Computed values

Crystal & Space group & Theory & Remark & Highest phonon wavenumber at q = 0 (without LO–TO splitting) [cm^-1] \\
\hline
MgK$_2$GeS$_4$ & I$\bar{4}$2m, No. 121 & BLYP+D3 & without LO-TO splitting & 377 \\